First-principles data

With DLPNO-CCSD(T)/CBS//B3LYP-D4 plus ωB97M-V/SMD solvation with no outer waters, we obtain for the displacement of H2O from [Bi(NH3)5(H2O)2]³⁺ by NH3 to form [Bi(NH3)6(H2O)]³⁺ in aqueous solution (remark: the same calculation in ωB97M-V/SMD missed its lab check; the method's mean absolute error on like measurements is 9.5 log units) a log10 of the complex formation constant at 25 °C of 1.2.
Calculations on the aqueous equilibrium [Pt(H2O)4]²⁺ + C2H8N2 ⇌ [Pt(C2H8N2)(H2O)2]²⁺ + 2 H2O (ligand, in any protonation state: ethylenediamine) with DLPNO-CCSD(T)/CBS//B3LYP-D4 plus ωB97M-V/SMD solvation with no outer waters (remark: the same calculation in ωB97M-V/SMD missed its lab check; the method's mean absolute error on like measurements is 9.5 log units) yield a log10 of the complex formation constant at 25 °C of 38.9.
Calculations on the anation of aqueous [GaF3(H2O)3] by F⁻ to give [GaF4(H2O)2]⁻ and H2O with ωB97M-V/SMD//B3LYP-D4 with 12 explicit outer waters plus a DLPNO-CCSD(T) correction found without them (remark: the same calculation in ωB97M-V/SMD missed its lab check; the method's mean absolute error on like measurements is 2.3 log units) yield a log10 of the complex formation constant at 25 °C of 3.1.
With ωB97M-V/SMD//B3LYP-D4 with no outer waters, we obtain for the aqueous equilibrium [Cu(H2O)4]⁺ + C2H4NO2⁻ ⇌ [Cu(C2H4NO2)(H2O)] + 3 H2O (ligand, in any protonation state: glycinate) (remark: this method missed its lab check; the method's mean absolute error on like measurements is 8.1 log units) a log10 of the complex formation constant at 25 °C of 11.5 and a standard Gibbs energy of reaction (Δ_rG°) at 25 °C of -65.5 kJ mol⁻¹.
With ωB97M-V/SMD//B3LYP-D4 with 12 explicit outer waters, we obtain for the reaction [Sc(H2O)7]³⁺ + NO3⁻ ⇌ [Sc(NO3)(H2O)5]²⁺ + 2 H2O in aqueous solution (ligand, in any protonation state: nitrate) (remark: this method missed its lab check; the method's mean absolute error on like measurements is 1.8 log units; a species may have a lower form) a log10 of the complex formation constant at 25 °C of 3.0 and a standard Gibbs energy of reaction (Δ_rG°) at 25 °C of -17.4 kJ mol⁻¹.
Calculations on the displacement of one H2O from aqueous [Fe(H2O)6]³⁺ by C2H6O7P2²⁻ to form [Fe(C2H7O7P2)(OH)(H2O)4]⁺ (ligand, in any protonation state: 1-hydroxyethane-1,1-diphosphonate) with r2SCAN-D4/SMD//B3LYP-D4 with no outer waters (remark: the same calculation in ωB97M-V/SMD missed its lab check; the method's mean absolute error on like measurements is 8.8 log units) yield a log10 of the complex formation constant at 25 °C of 26.3.
Calculations on [Co(H2O)6]²⁺ + H2P2O7²⁻ = [Co(H2P2O7)(H2O)4] + 2 H2O (aqueous) (ligand, in any protonation state: pyrophosphate) with ωB97M-V/SMD//B3LYP-D4 with no outer waters (remark: this method missed its lab check; the method's mean absolute error on like measurements is 8.1 log units) yield a log10 of the complex formation constant at 25 °C of 12.8 and a standard Gibbs energy of reaction (Δ_rG°) at 25 °C of -73.1 kJ mol⁻¹.
Calculations on the displacement of H2O from [Ga(H2O)6]³⁺ by CH5N to form [Ga(CH5N)(H2O)5]³⁺ in aqueous solution (ligand, in any protonation state: methylamine) with ωB97M-V/SMD//B3LYP-D4 with no outer waters (remark: this method missed its lab check; the method's mean absolute error on like measurements is 8.1 log units) yield a log10 of the complex formation constant at 25 °C of 6.7 and a standard Gibbs energy of reaction (Δ_rG°) at 25 °C of -38.4 kJ mol⁻¹.
With r2SCAN-D4/SMD//B3LYP-D4 with no outer waters, we obtain for [Ni(H2O)6]²⁺ + HPO4²⁻ = [Ni(HPO4)(H2O)5] + H2O (aqueous) (ligand, in any protonation state: phosphate) (remark: the same calculation in ωB97M-V/SMD missed its lab check; the method's mean absolute error on like measurements is 8.8 log units) a log10 of the complex formation constant at 25 °C of 15.6.
Calculations on the displacement of 2 H2O from aqueous [Ga(H2O)6]³⁺ by one C4H2O4²⁻ ion to form [Ga(C4H2O4)(H2O)4]⁺ (ligand, in any protonation state: maleate) with ωB97M-V/SMD//B3LYP-D4 with 12 explicit outer waters (remark: this method missed its lab check; the method's mean absolute error on like measurements is 1.8 log units) yield a log10 of the complex formation constant at 25 °C of 8.2 and a standard Gibbs energy of reaction (Δ_rG°) at 25 °C of -46.6 kJ mol⁻¹.
With LC-ωPBE-D3(BJ)/SMD//B3LYP-D4 with no outer waters, we obtain for the aqueous equilibrium [Ni(NH3)3(H2O)3]²⁺ + NH3 ⇌ [Ni(NH3)4(H2O)2]²⁺ + H2O (remark: the same calculation in ωB97M-V/SMD missed its lab check; the method's mean absolute error on like measurements is 8.8 log units) a log10 of the complex formation constant at 25 °C of 4.7.
With r2SCAN-D4/SMD//B3LYP-D4 with no outer waters, we obtain for the solution-phase equilibrium HO2⁻ + [Mg(H2O)6]²⁺ ⇌ [Mg(HO2)(H2O)5]⁺ + H2O (solvent: water) (ligand, in any protonation state: peroxide) (remark: the same calculation in ωB97M-V/SMD missed its lab check; the method's mean absolute error on like measurements is 8.8 log units) a log10 of the complex formation constant at 25 °C of 7.9.
Calculations on the reaction [Cu(H2O)6]²⁺ + CH4N2S ⇌ [Cu(CH4N2S)(H2O)5]²⁺ + H2O in aqueous solution (ligand, in any protonation state: thiourea) with ωB97M-V/SMD//B3LYP-D4 with 12 explicit outer waters (remark: this method missed its lab check; the method's mean absolute error on like measurements is 1.8 log units; a structure keeps a stray imaginary mode) yield a log10 of the complex formation constant at 25 °C of 3.0 and a standard Gibbs energy of reaction (Δ_rG°) at 25 °C of -17.0 kJ mol⁻¹.
With PBE0-D3(BJ)/SMD//B3LYP-D4 with 12 explicit outer waters, we obtain for the formation of [Zn(C3H2O4)2(H2O)]²⁻ from [Zn(C3H2O4)(H2O)4] and C3H2O4²⁻ with release of 3 H2O in aqueous solution (ligand, in any protonation state: malonate) (remark: the same calculation in ωB97M-V/SMD missed its lab check; the method's mean absolute error on like measurements is 2.2 log units) a log10 of the complex formation constant at 25 °C of 3.6.
Calculations on the aqueous equilibrium [Ga(H2O)6]³⁺ + C2H6O2 ⇌ [Ga(C2H6O2)(H2O)4]³⁺ + 2 H2O (ligand, in any protonation state: ethylene glycol) with PBE0-D3(BJ)/SMD//B3LYP-D4 with 12 explicit outer waters (remark: the same calculation in ωB97M-V/SMD missed its lab check; the method's mean absolute error on like measurements is 2.2 log units) yield a log10 of the complex formation constant at 25 °C of 0.3.
With r2SCAN-D4/SMD//B3LYP-D4 with 12 explicit outer waters, we obtain for the aqueous equilibrium [Cr(H2O)6]³⁺ + H2PO4⁻ ⇌ [Cr(H2PO4)(H2O)5]²⁺ + H2O (ligand, in any protonation state: phosphate) (remark: the same calculation in ωB97M-V/SMD missed its lab check; the method's mean absolute error on like measurements is 1.9 log units) a log10 of the complex formation constant at 25 °C of 1.2.
Calculations on the aqueous equilibrium [Mn(H2O)6]²⁺ + C3H3N2⁻ ⇌ [Mn(C3H4N2)(OH)(H2O)4]⁺ + H2O (ligand, in any protonation state: imidazole) with r2SCAN-D4/SMD//B3LYP-D4 with 12 explicit outer waters (remark: the same calculation in ωB97M-V/SMD missed its lab check; the method's mean absolute error on like measurements is 1.9 log units) yield a log10 of the complex formation constant at 25 °C of 10.9.
With r2SCAN-D4/SMD//B3LYP-D4 with no outer waters, we obtain for the aqueous equilibrium [Pb(H2O)6]²⁺ + C3H3N2⁻ ⇌ [Pb(C3H4N2)(OH)(H2O)2]⁺ + 3 H2O (ligand, in any protonation state: imidazole) (remark: the same calculation in ωB97M-V/SMD missed its lab check; the method's mean absolute error on like measurements is 8.8 log units) a log10 of the complex formation constant at 25 °C of 14.4.
Calculations on coordination of the NCS⁻ anion to [Cu(H2O)4]⁺ in water to yield neutral [Cu(NCS)(H2O)3] and release one H2O (ligand, in any protonation state: thiocyanate) with PBE0-D3(BJ)/SMD//B3LYP-D4 with no outer waters (remark: the same calculation in ωB97M-V/SMD missed its lab check; the method's mean absolute error on like measurements is 8.8 log units) yield a log10 of the complex formation constant at 25 °C of 9.8.
With ωB97M-V/SMD//B3LYP-D4 with 12 explicit outer waters, we obtain for the displacement of H2O from [Fe(H2O)6]³⁺ by C3H4N2 to form [Fe(C3H4N2)(H2O)5]³⁺ in aqueous solution (ligand, in any protonation state: pyrazole) (remark: this method missed its lab check; the method's mean absolute error on like measurements is 1.8 log units) a log10 of the complex formation constant at 25 °C of 1.8 and a standard Gibbs energy of reaction (Δ_rG°) at 25 °C of -10.2 kJ mol⁻¹.
Calculations on [Ga(H2O)6]^3+ + C2H3N4^- <=> [Ga(C2H4N4)(OH)(H2O)4]^2+ + H2O (aqueous) (ligand, in any protonation state: 3-amino-1,2,4-triazole) with r2SCAN-D4/SMD//B3LYP-D4 with 12 explicit outer waters (remark: the same calculation in ωB97M-V/SMD missed its lab check; the method's mean absolute error on like measurements is 1.9 log units) yield a log10 of the complex formation constant at 25 °C of 11.5.
With r2SCAN-D4/SMD//B3LYP-D4 with 12 explicit outer waters, we obtain for the aqueous equilibrium [Fe(H2O)6]³⁺ + C4H4O5²⁻ ⇌ [Fe(C4H4O5)(H2O)4]⁺ + 2 H2O (ligand, in any protonation state: L-malate) (remark: the same calculation in ωB97M-V/SMD missed its lab check; the method's mean absolute error on like measurements is 1.9 log units) a log10 of the complex formation constant at 25 °C of 13.7.
Calculations on the aqueous complexation of the [Cu(H2O)4]⁺ cation by the C6H4NO2⁻ anion to produce [Cu(C6H4NO2)(H2O)] + 3 H2O (ligand, in any protonation state: picolinate) with LC-ωPBE-D3(BJ)/SMD//B3LYP-D4 with no outer waters (remark: the same calculation in ωB97M-V/SMD missed its lab check; the method's mean absolute error on like measurements is 8.8 log units; a structure keeps a stray imaginary mode) yield a log10 of the complex formation constant at 25 °C of 13.7.
With ωB97M-V/SMD//B3LYP-D4 with 12 explicit outer waters plus a DLPNO-CCSD(T) correction found without them, we obtain for coordination of the H2NSO3⁻ anion to [Cu(H2O)4]⁺ in water to yield neutral [Cu(H2NSO3)(H2O)3] and release one H2O (ligand, in any protonation state: sulfamate) (remark: the same calculation in ωB97M-V/SMD missed its lab check; the method's mean absolute error on like measurements is 2.3 log units) a log10 of the complex formation constant at 25 °C of 4.5.